Relaxed structures from a DFT study of interstitial Be at the In core of the 90° Shockley partial in InP (F-43m)

They can include metastable forms and reference structures, such as a clean host or a free molecule. Learned potentials proposed many of the starting structures, and made any amorphous part.

The defect in the dipole's cell (BeIn288P288, charge +1, net moment 1 μB), relaxed in r2SCAN:
577
Lattice="20.4103 -20.5032 0.021 22.9027 20.5032 -0.0398 0 0 16.707" pbc="T T T"
In 23.603 -16.648 0.024
P 23.509 -14.093 0.012
In 18.696 -13.237 0.012
In 25.884 -13.188 0.011
P 11.418 -10.667 0.021
P 25.873 -10.647 0.003
In 21.089 -9.823 0.006
P 21.138 -7.263 0
P 28.305 -7.277 0.001
In 8.965 -6.352 0.01
In 23.548 -6.4 0
In 30.702 -6.432 0.019
P 30.775 -3.873 0.001
P 37.687 -3.922 -0.003
P 8.877 -3.773 0.005
In 3.959 -2.982 0.009
In 1.101 0.432 0.014
In 8.155 0.476 -0.004
P 36.877 2.936 -0.004
P 22.077 2.991 -0.012
P 15.043 3.167 0.006
In 10.281 3.916 -0.012
In 17.435 3.931 0.004
In 24.5 3.866 -0.016
In 39.286 3.85 -0.023
P 24.607 6.423 -0.008
P 31.884 6.359 0.034
P 17.455 6.465 0.007
In 34.307 7.247 -0.007
In 12.678 7.272 -0.01
In 19.852 7.298 -0.005
In 27.03 7.269 -0.003
P 12.654 9.802 -0.009
P 19.848 9.844 0.002
P 27.062 9.834 -0.008
In 15.051 10.641 0.032
In 22.245 10.699 -0.011
In 29.481 10.693 0.004
P 22.185 13.254 -0.015
P 29.454 13.265 -0.017
In 17.391 14.037 -0.005
In 24.588 14.104 -0.021
P 24.456 16.661 -0.036
In 19.632 17.498 -0.029
P 3.53 -0.443 0.082
In 14.473 0.691 0.054
In 31.873 3.775 0.102
P 15.006 13.182 0.082
In 33.174 -3.072 0.265
P 33.922 -0.616 0.878
P 35.997 -0.616 1.764
In 11.876 0.609 1.762
P 12.751 -3.728 1.933
In 12.669 -6.323 2.024
In 15.264 -2.911 2.039
P 30.036 -0.498 1.994
P 15.753 -0.377 2.015
In 25.382 0.441 1.988
In 40.842 0.447 2.05
P 17.622 -17.506 2.097
In 20.027 -16.645 2.104
P 19.912 -14.091 2.098
P 27.086 -14.047 2.08
In 15.027 -13.27 2.101
In 22.315 -13.237 2.102
P 15.038 -10.687 2.092
P 22.287 -10.682 2.092
P 29.458 -10.686 2.084
In 31.864 -9.888 2.094
In 10.213 -9.77 2.112
In 17.463 -9.825 2.095
In 24.684 -9.818 2.097
P 31.847 -7.357 2.091
P 17.519 -7.254 2.093
P 24.722 -7.266 2.087
P 10.227 -7.174 2.098
In 19.948 -6.406 2.09
In 27.124 -6.428 2.086
P 27.226 -3.872 2.072
P 5.229 -3.809 2.105
P 20.097 -3.845 2.089
In 36.513 -3.123 2.102
In 22.525 -2.971 2.075
In 29.621 -3.037 2.085
In 7.645 -2.909 2.133
P 22.934 -0.431 2.053
In 4.795 0.438 2.13
In 18.19 0.445 2.054
P 4.395 2.981 2.08
P 18.516 2.99 2.091
P 25.711 2.988 2.059
P 11.432 3.091 2.092
In 35.543 3.713 2.084
In 28.17 3.819 2.066
In 6.742 3.92 2.069
In 20.918 3.86 2.082
In 13.827 3.972 2.077
P 35.508 6.317 2.069
P 21.011 6.416 2.085
P 28.246 6.39 2.078
P 13.849 6.494 2.1
In 30.68 7.237 2.126
In 9.069 7.282 2.054
In 16.262 7.28 2.099
In 23.416 7.283 2.082
P 16.25 9.818 2.116
P 23.442 9.843 2.081
P 30.705 9.823 2.092
In 18.643 10.674 2.093
In 25.854 10.7 2.079
P 18.585 13.222 2.092
P 25.817 13.263 2.07
In 20.972 14.09 2.075
In 28.231 14.128 2.075
P 20.836 16.644 2.058
In 23.221 17.511 2.051
P 22.84 20.057 2.052
In 34.228 -6.526 2.216
P 7.274 -0.36 2.222
P 33.034 2.877 2.238
P 34.164 -3.994 2.386
In 32.352 0.4 2.634
P 12.379 -0.495 3.96
In 28.826 0.422 4.032
In 37.095 0.422 3.994
P 13.861 -7.184 4.146
In 11.607 -2.97 4.096
P 26.437 -0.448 4.125
P 39.577 -0.438 4.073
In 21.752 0.439 4.149
P 14.94 3.003 4.148
In 39.284 3.838 4.138
P 24.439 16.65 4.142
In 19.638 17.529 4.137
P 21.23 -17.516 4.188
In 23.623 -16.655 4.196
P 16.278 -14.103 4.182
P 23.51 -14.104 4.188
In 18.694 -13.244 4.185
In 25.899 -13.242 4.191
P 11.421 -10.68 4.191
P 18.678 -10.683 4.178
P 25.858 -10.696 4.183
In 28.256 -9.876 4.181
In 13.834 -9.775 4.17
In 21.092 -9.83 4.181
P 21.142 -7.272 4.173
P 28.253 -7.338 4.177
In 30.663 -6.587 4.185
In 16.308 -6.357 4.167
In 23.548 -6.404 4.174
In 9.019 -6.259 4.193
P 30.639 -4.069 4.157
P 37.702 -3.897 4.202
P 16.422 -3.782 4.163
P 23.685 -3.85 4.163
P 9.043 -3.644 4.196
In 3.935 -2.989 4.183
In 18.898 -2.963 4.166
In 26.094 -2.995 4.16
P 3.548 -0.444 4.166
P 19.298 -0.422 4.179
In 1.135 0.436 4.152
In 14.764 0.447 4.202
P 29.358 2.943 4.177
P 22.089 2.985 4.163
P 36.852 2.97 4.156
P 7.878 3.114 4.166
In 17.341 3.855 4.173
In 24.512 3.853 4.151
In 10.253 3.973 4.213
P 17.419 6.405 4.185
P 24.619 6.417 4.162
P 31.879 6.351 4.235
P 10.265 6.498 4.151
In 34.309 7.231 4.162
In 12.663 7.311 4.189
In 19.819 7.263 4.173
In 27.04 7.276 4.162
P 12.647 9.841 4.181
P 19.833 9.815 4.176
P 27.08 9.847 4.162
In 15.058 10.629 4.213
In 22.23 10.683 4.169
In 29.501 10.724 4.173
P 22.176 13.239 4.163
P 29.503 13.309 4.158
In 17.394 14.056 4.186
In 24.577 14.094 4.156
In 31.856 3.766 4.321
P 15.027 13.162 4.259
In 8.354 0.598 4.377
In 32.928 -3.116 4.466
P 32.243 -0.636 5.107
In 10.823 0.588 5.671
P 30.165 -0.639 5.943
P 36.123 -0.493 6.143
P 17.525 -7.245 6.244
P 20.1 -3.844 6.243
In 29.582 -3.131 6.233
In 22.526 -2.975 6.25
P 22.922 -0.434 6.236
In 40.821 0.433 6.156
In 25.34 0.454 6.233
P 11.451 3.021 6.23
P 25.691 2.997 6.248
In 20.906 3.848 6.248
In 28.135 3.849 6.238
In 13.831 3.883 6.25
In 23.413 7.268 6.249
P 25.8 13.24 6.242
In 20.972 14.097 6.249
In 28.212 14.097 6.24
P 20.834 16.654 6.229
In 23.22 17.522 6.228
P 22.855 20.072 6.193
P 17.603 -17.515 6.269
In 20.016 -16.658 6.275
P 19.905 -14.1 6.275
P 27.087 -14.064 6.292
In 15.069 -13.228 6.27
In 22.311 -13.248 6.278
P 15.054 -10.658 6.253
P 22.281 -10.691 6.273
P 29.457 -10.682 6.277
In 31.858 -9.867 6.295
In 10.216 -9.781 6.279
In 17.476 -9.809 6.26
In 24.679 -9.83 6.27
P 24.709 -7.28 6.266
P 31.846 -7.334 6.298
P 10.229 -7.189 6.274
In 27.115 -6.464 6.272
In 19.952 -6.402 6.255
In 12.669 -6.324 6.262
P 5.194 -3.85 6.262
P 27.189 -3.911 6.261
P 12.741 -3.733 6.27
In 36.501 -3.036 6.273
In 7.597 -2.929 6.267
In 15.249 -2.925 6.286
P 6.988 -0.435 6.296
In 4.616 0.428 6.294
In 18.143 0.438 6.296
P 4.38 2.984 6.271
P 18.496 2.981 6.26
In 35.633 3.838 6.279
In 6.745 3.894 6.281
P 13.845 6.428 6.251
P 21.007 6.406 6.258
P 28.234 6.411 6.258
P 35.555 6.403 6.254
In 9.067 7.283 6.258
In 16.244 7.261 6.276
In 30.667 7.258 6.301
P 16.247 9.803 6.297
P 23.436 9.827 6.254
P 30.7 9.835 6.267
In 18.641 10.659 6.265
In 25.847 10.679 6.251
P 18.592 13.206 6.264
In 34.237 -6.518 6.362
P 15.683 -0.387 6.398
P 33.216 2.936 6.417
P 34.185 -3.981 6.468
In 33.821 0.449 6.815
P 10.552 -0.467 8.019
P 26.622 -0.437 8.25
In 29.117 0.428 8.176
In 37.349 0.397 8.187
In 13.843 -9.816 8.35
P 13.899 -7.244 8.321
In 16.335 -6.401 8.344
P 16.483 -3.843 8.334
P 23.689 -3.838 8.342
In 18.932 -2.988 8.341
In 26.099 -2.965 8.338
In 11.259 -2.937 8.255
P 19.368 -0.455 8.332
P 39.745 -0.45 8.287
In 21.773 0.443 8.322
P 36.876 2.936 8.349
P 7.941 2.98 8.341
P 22.079 2.99 8.34
P 29.392 2.97 8.304
P 15.019 3.115 8.345
In 39.286 3.85 8.329
In 10.299 3.887 8.326
In 24.5 3.863 8.336
P 10.27 6.427 8.331
P 24.604 6.418 8.345
In 34.305 7.243 8.346
In 12.664 7.263 8.336
In 19.845 7.291 8.349
In 27.026 7.26 8.35
P 12.653 9.796 8.344
P 27.053 9.823 8.345
In 22.241 10.694 8.343
P 22.18 13.249 8.338
P 29.434 13.239 8.336
In 17.39 14.036 8.348
In 24.583 14.099 8.331
P 24.448 16.655 8.317
In 19.632 17.498 8.323
P 21.218 -17.518 8.367
In 23.609 -16.652 8.374
P 16.279 -14.091 8.364
P 23.515 -14.096 8.369
In 18.695 -13.235 8.363
In 25.897 -13.201 8.365
P 11.416 -10.673 8.374
P 18.672 -10.671 8.355
P 25.877 -10.657 8.362
In 21.087 -9.82 8.357
In 28.286 -9.841 8.374
P 21.134 -7.259 8.351
P 28.306 -7.288 8.365
In 8.944 -6.39 8.364
In 23.545 -6.398 8.352
In 30.701 -6.433 8.376
P 30.773 -3.874 8.357
P 37.687 -3.923 8.35
P 8.842 -3.83 8.359
In 3.952 -2.991 8.358
P 3.513 -0.452 8.4
In 1.092 0.43 8.354
In 8.173 0.41 8.369
In 17.399 3.913 8.352
P 31.883 6.356 8.387
P 17.451 6.451 8.36
P 19.844 9.838 8.356
In 15.048 10.638 8.384
In 29.472 10.674 8.357
P 15.005 13.18 8.435
In 14.582 0.604 8.515
In 31.872 3.772 8.455
In 33.173 -3.071 8.619
P 33.921 -0.617 9.232
In 12.09 0.556 9.743
P 35.997 -0.616 10.121
P 12.759 -3.748 10.259
P 30.032 -0.497 10.348
In 25.388 0.442 10.339
P 17.62 -17.508 10.45
P 19.909 -14.09 10.45
P 27.093 -14.066 10.443
In 22.311 -13.236 10.45
P 15.037 -10.689 10.447
P 22.284 -10.68 10.444
In 31.861 -9.895 10.445
In 17.461 -9.826 10.448
In 24.681 -9.817 10.447
P 31.845 -7.364 10.445
P 17.517 -7.256 10.447
P 24.718 -7.265 10.439
P 10.229 -7.186 10.45
In 19.944 -6.406 10.442
In 27.121 -6.426 10.44
In 12.673 -6.328 10.373
P 27.222 -3.87 10.425
P 20.097 -3.844 10.442
In 22.525 -2.969 10.428
In 29.618 -3.036 10.439
In 15.282 -2.933 10.4
P 15.913 -0.44 10.445
P 22.943 -0.429 10.405
In 18.29 0.43 10.445
In 40.841 0.445 10.403
P 4.394 2.978 10.44
P 11.462 2.983 10.402
P 18.521 2.984 10.434
P 25.713 2.988 10.412
In 35.543 3.712 10.438
In 28.171 3.818 10.42
In 6.751 3.899 10.391
In 20.917 3.86 10.433
In 13.809 3.951 10.408
P 35.507 6.315 10.423
P 21.012 6.414 10.438
P 28.246 6.388 10.431
P 13.851 6.477 10.439
In 9.09 7.232 10.433
In 16.259 7.275 10.447
In 23.415 7.28 10.436
P 23.438 9.838 10.434
P 30.705 9.817 10.446
In 18.64 10.671 10.446
In 25.848 10.691 10.433
P 18.583 13.219 10.445
P 25.806 13.253 10.424
In 20.969 14.088 10.429
In 28.219 14.111 10.427
P 20.833 16.642 10.412
In 23.217 17.509 10.404
P 22.84 20.056 10.402
In 20.024 -16.645 10.454
In 15.026 -13.272 10.454
P 29.464 -10.725 10.458
In 10.213 -9.777 10.467
P 5.208 -3.831 10.459
In 36.513 -3.124 10.455
In 7.63 -2.957 10.481
P 7.167 -0.417 10.543
In 4.721 0.428 10.463
In 30.68 7.233 10.48
P 16.248 9.813 10.468
In 34.226 -6.53 10.569
P 33.033 2.876 10.592
P 34.164 -3.998 10.739
In 32.351 0.399 10.986
P 12.387 -0.492 12.117
In 37.098 0.421 12.348
In 11.642 -2.949 12.413
P 39.581 -0.439 12.429
In 28.826 0.423 12.388
P 21.222 -17.518 12.541
In 23.612 -16.652 12.544
P 16.276 -14.104 12.537
P 23.503 -14.102 12.54
In 18.692 -13.245 12.537
In 25.89 -13.24 12.533
P 11.421 -10.68 12.548
P 18.676 -10.683 12.532
P 25.854 -10.695 12.533
In 28.255 -9.879 12.531
In 13.834 -9.776 12.526
In 21.088 -9.829 12.532
P 21.139 -7.271 12.526
P 28.252 -7.341 12.529
P 13.862 -7.185 12.501
In 30.662 -6.588 12.538
In 16.313 -6.369 12.53
In 23.544 -6.402 12.525
In 9.024 -6.259 12.539
P 30.639 -4.07 12.51
P 16.433 -3.8 12.531
P 23.683 -3.847 12.517
P 9.06 -3.641 12.539
In 3.928 -2.997 12.537
In 18.905 -2.967 12.524
In 26.091 -2.989 12.512
P 3.527 -0.451 12.531
P 26.436 -0.443 12.482
In 1.117 0.433 12.511
In 14.754 0.425 12.52
In 21.797 0.44 12.522
P 29.359 2.944 12.532
P 14.945 2.991 12.48
P 22.096 2.989 12.515
P 36.851 2.969 12.51
P 7.871 3.119 12.539
In 10.296 3.835 12.498
In 17.344 3.848 12.512
In 39.283 3.837 12.492
In 24.517 3.856 12.504
P 10.296 6.384 12.537
P 17.42 6.4 12.533
P 24.622 6.419 12.516
In 34.309 7.23 12.517
In 12.666 7.295 12.521
In 19.82 7.261 12.525
In 27.042 7.277 12.516
P 12.641 9.824 12.531
P 19.832 9.813 12.529
P 27.081 9.848 12.516
In 22.229 10.681 12.523
In 29.503 10.724 12.525
P 22.173 13.237 12.517
P 29.505 13.309 12.509
In 17.39 14.051 12.539
In 24.574 14.09 12.511
P 24.432 16.646 12.497
In 19.637 17.527 12.491
P 37.701 -3.901 12.556
P 19.362 -0.434 12.573
P 31.879 6.35 12.591
In 15.053 10.62 12.563
P 15.023 13.153 12.612
In 8.081 0.594 12.683
In 31.857 3.766 12.676
In 32.928 -3.117 12.818
P 32.245 -0.636 13.459
In 10.665 0.478 13.63
P 30.167 -0.638 14.298
P 36.125 -0.494 14.496
In 40.822 0.433 14.515
P 17.6 -17.517 14.623
In 20.011 -16.658 14.629
P 19.9 -14.1 14.629
P 27.079 -14.044 14.64
In 15.069 -13.227 14.625
In 22.304 -13.246 14.63
P 15.054 -10.657 14.61
P 22.276 -10.69 14.624
P 29.459 -10.696 14.621
In 31.858 -9.872 14.645
In 10.217 -9.773 14.634
In 17.477 -9.813 14.619
In 24.673 -9.827 14.618
P 17.528 -7.25 14.607
P 24.706 -7.277 14.616
P 31.845 -7.338 14.649
P 10.232 -7.177 14.628
In 27.111 -6.456 14.619
In 19.954 -6.405 14.613
In 12.673 -6.315 14.613
P 27.188 -3.905 14.611
P 5.197 -3.849 14.616
P 20.103 -3.848 14.603
P 12.75 -3.716 14.608
In 29.582 -3.129 14.585
In 7.607 -2.954 14.603
In 22.529 -2.976 14.608
In 36.501 -3.037 14.626
In 15.259 -2.917 14.639
P 22.939 -0.437 14.615
In 18.146 0.447 14.645
In 25.352 0.457 14.599
P 4.37 2.988 14.622
P 18.499 2.989 14.609
P 25.694 3.001 14.605
In 35.634 3.839 14.634
In 6.719 3.926 14.64
In 13.907 3.918 14.588
In 20.912 3.85 14.599
In 28.137 3.853 14.594
P 13.845 6.446 14.6
P 21.009 6.408 14.611
P 28.237 6.415 14.613
P 35.556 6.403 14.609
In 9.071 7.267 14.593
In 16.256 7.264 14.623
In 23.416 7.271 14.603
P 16.246 9.805 14.65
P 23.439 9.83 14.608
P 30.703 9.842 14.621
In 18.642 10.66 14.617
In 25.85 10.681 14.604
P 18.592 13.207 14.618
P 25.804 13.242 14.596
In 20.971 14.097 14.603
In 28.216 14.097 14.592
P 20.833 16.654 14.584
In 23.219 17.523 14.585
P 22.856 20.073 14.561
In 34.237 -6.52 14.714
P 6.951 -0.459 14.691
P 15.677 -0.373 14.733
In 4.576 0.432 14.661
P 11.565 2.837 14.707
In 30.669 7.263 14.657
P 34.185 -3.983 14.82
P 33.216 2.937 14.772
In 33.823 0.45 15.166
Be 12.029 1.105 15.931
P 10.597 -0.383 16.347
In 29.121 0.43 16.531
In 37.349 0.398 16.539
In 11.313 -2.93 16.614
P 39.744 -0.45 16.644
P 26.629 -0.438 16.612
P 21.216 -17.517 16.72
P 16.279 -14.091 16.718
P 18.675 -10.674 16.712
In 13.843 -9.808 16.705
In 28.281 -9.827 16.706
P 13.897 -7.231 16.677
In 16.336 -6.394 16.7
P 16.479 -3.833 16.694
P 23.692 -3.841 16.698
In 18.932 -2.988 16.697
In 26.102 -2.965 16.693
P 19.345 -0.45 16.694
In 21.759 0.445 16.684
P 7.928 3.025 16.69
P 29.393 2.972 16.659
P 10.279 6.442 16.673
